First-principles data

Within HISS, Ir₁₄PtAl₃ (space group Pm, #6) (well-separated dopants) is found to have a density of states within about 0.4 eV of the Fermi level of 0.558 states/eV per atom.
Within PBEsol, Al10As5P3Sb2 (space group Pm) is found to have a density of states within about 0.4 eV of the Fermi level of 0.313 states/eV per atom and an energy of mixing from Al5As4Sb and Al5P4Sb in the R-3m structure of 7.634 meV/atom.
Within HSE06, La6In2Au10Ag3Ga9 (space group P2) (far pair) is found to have a density of states within about 0.4 eV of the Fermi level of 0.418 states/eV per atom.
Within BLYP, LaAg₃Al₂ (space group P6/mmm, #191) is found to have a density of states within about 0.4 eV of the Fermi level of 0.589 states/eV per atom.